Simulation summary

## N2H4* + Cl* → NH2NH* + HCl* step on the (100) surface of TiN with mixed N/Ti termination
r²SCAN+rVV10//rev-vdW-DF2 results
remark: the same calculation in rev-vdW-DF2 missed its lab check; freeing the products takes more than this barrier; only an estimate, as no saddle converged; a reactant or product has no intact minimum
activation energy relative to the separately adsorbed reactants: 1.69 eV

## gaseous HfOF2⁻, doublet, anion of: difluorooxohafnium
ωB97X-D3(BJ) results
ZPVE: 0.153 eV

## otherwise H-covered InN(0001), reaction H2(g) + CH3* → H* + CH4(g) (exchange with a surface group; the molecule's H atom bonds to the surface group's C atom, and the rest of the molecule stays on the surface) at a surface In atom, H on three top atoms in four, a neighbouring In bears H, 1.30 nm² cell
RPBE//r²SCAN+rVV10 results
remark: not checked against measurements
activation barrier relative to the adsorbed state: 1.06 eV
apparent activation energy (TS relative to the separated reactants): 1.09 eV
reverse reaction barrier relative to the adsorbed product state: 1.39 eV
energetic span δE, max(E_j − E_i) with state j after state i, desorption included: 1.09 eV

## Cl-transfer step from adsorbed AlHCl2 to the W(110) surface, AlHCl2* → AlHCl* + Cl*
harmonic transition-state theory on rev-vdW-DF2 results
remark: this method missed its lab check on barriers
lg(k_fwd/s⁻¹) at 200 °C: 12.5
lg(k_fwd/s⁻¹) at 300 °C: 12.5
lg(k_fwd/s⁻¹) at 400 °C: 12.5
log₁₀(k_−1/s⁻¹), reverse step, per site with θ = 1 for each reacting adsorbate, T = 300 °C: 9.4
log₁₀ of the surface reaction probability per collision from the gas phase at 300 °C: 0.0

## a-Ga-Zn-O (cation ratio Ga:Zn = 5:1), Ga atom (with a share of the trapped electrons; neighbours O at 1.90, 1.92 and 1.93 Å; nearest metal Ga at 2.45 Å; 1.87 Å from the defect) at an O vacancy (charge 0; the missing O was bonded to 3 Ga; nearest metals Ga at 1.5 Å, Ga at 1.9 Å, Ga at 2.5 Å, Ga at 3.1 Å and Ga at 3.5 Å)
LAK on r²SCAN geometries results
remark: such values missed their lab check; a learned potential made the glass
quadrupole interaction constant C_Q of the ⁷¹Ga nucleus: -29.2 MHz
quadrupolar asymmetry parameter η_Q: 0.77

## a-In-Ga-O (cation ratio In:Ga = 1:2), Ga atom (bonded to 5 O; 3.52 Å from the defect) at interstitial H (charge -1; as H on metal; nearest metals Ga at 1.8 Å, In at 1.9 Å, In at 2.7 Å, Ga at 2.9 Å and Ga at 3.4 Å)
LAK on r²SCAN geometries results
remark: such values missed their lab check; a learned potential made the glass; usually not the lowest form at this charge
quadrupole interaction constant C_Q of the ⁷¹Ga nucleus: 23.9 MHz

## amorphous In-Ga-Zn oxide (In:Ga:Zn = 2:1:1), Ga atom (bonded to 5 O; 3.26 Å from the defect) at interstitial H (charge -1; as a hydroxyl; nearest metals In at 2.5 Å, In at 2.7 Å, Zn at 2.8 Å, Zn at 2.8 Å and In at 2.9 Å)
r²SCAN results
remark: such values missed their lab check; a learned potential made the glass; the structure isn't a minimum in HSE06; metals trap two of the electrons, and in HSE06 such forms are almost never as stable as charge +1; includes a lasting rearrangement of the glass
quadrupole interaction constant C_Q of the ⁷¹Ga nucleus: 15.0 MHz
quadrupolar asymmetry parameter η_Q: 0.36

## pristine Cu(100), ordered monolayer of the phosphonic acid C8H19O3P (R-PO(OH)2 → RPO3H* + ½ H2, R = octyl)
BEEF-vdW on rev-vdW-DF2 geometries results
remark: this kind of calculation missed its lab check; at one density or more, a proton has passed between the heads, so the equation gives their average form
coverage Γ of lowest E per molecule (tested at 3.94, 4.51 and 5.26): 4.51 molecules/nm²

## amorphous In-Ga-Zn oxide (In:Ga:Zn = 1:1:2), O atom (bonded to 2 Ga and 1 Zn; 3.22 Å from the defect) at interstitial H (charge +1; as a hydroxyl; nearest metals Zn at 2.5 Å, Zn at 2.6 Å, Zn at 2.6 Å, Zn at 2.9 Å and Zn at 3.0 Å)
HSE06 on r²SCAN geometries results
remark: such values missed their lab check; a learned potential made the glass; includes a lasting rearrangement of the glass
¹⁷O quadrupole coupling C_Q (eQV_zz/h): 6.38 MHz

## Mg2Rh5GeB2 (P4/mbm), r2SCAN structure
LAK results
a-axis ρ₀λ figure of merit in the constant-mean-free-path approximation: 36.2 ×10⁻¹⁶ Ω m²
product of bulk resistivity and electron mean free path for current along c, with constant mean free path: 21.1 ×10⁻¹⁶ Ω m²
ρλ (constant λ, from direction-averaged σ): 29.2 ×10⁻¹⁶ Ω m²

## neutral Kr atom interacting with a neutral Pd atom in vacuum, lowest electronic state found, relative to the separate atoms
scalar-relativistic MP2 results
remark: not checked against measurements
E_int at R = 0.45 Å: 3398.1 eV
E_int at R = 0.5 Å: 2429.6 eV
E_int at R = 0.6 Å: 1350.7 eV
E_int at R = 0.7 Å: 811.4 eV
E_int at R = 0.8 Å: 499.9 eV
E_int at R = 0.9 Å: 306.1 eV

## aqueous-phase [Mo(OH)2(H2O)4]+, octahedral, quartet
B3LYP-D4/C-PCM with no outer waters results
max. harmonic vib. freq.: 3809 cm-1

## gaseous WCl4(OH), name: tetrachloro(hydroxo)tungsten
ωB97M-V//ωB97X-D3(BJ) results
W 5d component of the MO hosting the attached electron after geometry relaxation of the anion: 70 %
Cl 3p component of the MO hosting the attached electron after geometry relaxation of the anion: 20 %
RMS orbital radius of the additional electron in the relaxed negative ion: 1.6 angstrom

## amorphous InGaZnO4 of low density (5.53 g/cm³), O atom (neighbours Ga at 1.84 Å (which has 4 O), Ga at 1.85 Å (4 O), Zn at 2.05 Å (5 O); 3.44 Å from the defect) at an O vacancy (charge 0; the missing O was bonded to 2 In and 1 Ga; nearest metals In at 1.5 Å, In at 2.0 Å, Ga at 2.9 Å, Ga at 3.2 Å and In at 3.2 Å)
r²SCAN results
remark: such values missed their lab check; a learned potential made the glass
¹⁷O quadrupole coupling C_Q (eQV_zz/h): -4.91 MHz
quadrupolar asymmetry parameter η_Q: 0.84

## single gas-phase pair of neutral Al atoms, lowest electronic state found, head-on collision, by centre-of-mass energy
scalar-relativistic PBE0 results
remark: not checked against measurements
distance of closest approach at 1 eV: 1.865 angstrom
distance of closest approach at 3 eV: 1.727 angstrom
distance of closest approach at 10 eV: 1.466 angstrom
distance of closest approach at 30 eV: 1.133 angstrom
distance of closest approach at 100 eV: 0.812 angstrom
distance of closest approach at 300 eV: 0.594 angstrom

## Si(100)-(2×1) with the dangling bond of each dimer atom saturated by H, band of the symmetric Si-C stretch of CH3 bonded to Si (one mode per cell) at the reacting site after the step Si-H* + SiMe3(NMe2) → Si-SiMe3* + HNMe2, 1.2 nm² cell
r²SCAN+rVV10 results
remark: the product may have lower forms
average bond length for the stretching mode: 1.874 angstrom
Cartesian force constant of the bonded pair projected onto the bond axis: 14.1 eV/Å²
band composition (share of the assigned motion): 80 %